First-principles data

Compound, Symmetry, Case, Method, Remark, Result
MoNbS3Se, "P3m1, #156", "point defect Br_Se, sublattice concentration 1/4", DFT (LDA), -, DOS near EF (about ±0.4 eV) 0.287 states/eV per atom
HfTiS4, P2/m, -, DFT-HSE06, -, calculated electronic band gap 0.81 eV
CoIr, P4/mmm, -, DFT (LDA), doubtful: it includes the strain energy of another functional's geometry, alloy formation energy referenced to the Fm-3m phases of iridium and cobalt 13.79 meV atom⁻¹
hexagonal FeTe (11-20), -, 8.0 Å thick layer, DFT-PBEsol, -, DOS near EF (about ±0.4 eV) 1.214 states/eV per atom; spin polarization around the Fermi energy -45.05 %; maximum local spin moment 2.089 μB